Calculated properties

LAK gives FePtNi2 [P2/m] a calculated energy band gap of 0.0 eV. GGA-PBE gives VCrMo2N4 [P-3m1] ((1+1) SL) (remark: doubtful) a heat of formation of -0.6 eV/atom. GGA-PBEsol gives Ti2HfSiS8 [Pmma] ((2+2) SL) a mean separation ⟨d⟩ between silicon and its 6 closest neighbors of 2.326 Å. r²SCAN gives MgCdHgTe3 [Imm2] a conduction-band effective mass of 0.10 m₀. LDA predicts that CoRhNi2Cu2 [Pmm2] (1 + 1 superlattice) has a DOS near EF (about ±0.4 eV) of 1.264 states/eV per atom, a spin polarization around the Fermi energy of -44.64 % and a largest local magnetic moment (spin contribution) of 1.641 Bohr magnetons. rev-vdW-DF2 predicts that a 2D sheet of GeSb2Te4 (GST124) (parallel bilayer, Te-on-Sb stacking) has a cell length a of 4.242 Å, an average nearest-neighbour interatomic distance of 2.982 Å, a distance between the outermost atomic planes of 25.34 Å and a centre-to-centre interlayer spacing of 14.23 Å. MACE-MPA-0 (machine-learned potential) gives Cu2AlInO4 [P3m1] ((1+1) SL) a stiffness matrix element C44 of 3.52 GPa. GGA-PBEsol gives SrSO3 (strontium sulfite) [P21/m] a conduction-band effective mass of 1.02 m₀. HSE predicts that LaTeCl [Pnma] has a calculated energy band gap of 1.6 eV. PET-MAD-S 1.6+D3(BJ) (machine-learned potential) gives a 2D sheet of Sc2SeTe2 (parallel bilayer, Te-on-Te stacking) an interlayer binding energy of the bilayer of 0.332 J m⁻². GGA-PBE predicts that Zr4H7O [P-43m] has a calculated energy band gap of 0.0 eV. PET-OMAD-S (machine-learned potential) gives HfMoN2 [P-3m1] a heat of formation of -1.0 eV/atom.